## (10-2) monoclinic sodium bromite surface (P21/c)
r2SCAN results
specific surface energy: 0.00 J/m²

## (100) monoclinic As3 P1 Sn2 Zn2 surface (C2)
r2SCAN results
specific surface energy: 0.74 J/m²

## (112) orthorhombic Au1 Ga2 Tm1 surface (Cmcm)
r2SCAN results
specific surface energy: 1.07 J/m²

## (110) orthorhombic manganese selenite surface (Pnma)
r2SCAN results
specific surface energy: 0.43 J/m²

## (101) tetragonal Al3 Cd1 Sr1 surface (I-4m2)
r2SCAN results
specific surface energy: 0.99 J/m²

## (10-12) trigonal O6 Ru2 Y1 surface (P-31m)
r2SCAN results
specific surface energy: 1.31 J/m²

## (110) tetragonal Ge1 O4 Ti1 surface (P-421m)
r2SCAN+rVV10 results
specific surface energy: 0.99 J/m²

## (0001) rhombohedral Ga4 Hg1 Sb4 Te1 surface (R3m)
r2SCAN results
remark: may be polar
specific surface energy: 0.47 J/m²

## (221) tetragonal B1 Ni1 Ta4 surface (P4/mcc), no spin
r2SCAN results
remark: perhaps lowered by a distortion
specific surface energy: 3.13 J/m²

## NdPt2AlSi (P4/nmm), (101) surface
r2SCAN results
specific surface energy: 1.45 J/m²

## (311) cubic Li1 Mg1 Pd1 Sb1 surface (F-43m)
PBEsol results
remark: perhaps lowered by a distortion
specific surface energy: 0.71 J/m²

## (100) monoclinic Cu7 Ge3 surface (C2/m)
r2SCAN results
specific surface energy: 0.94 J/m²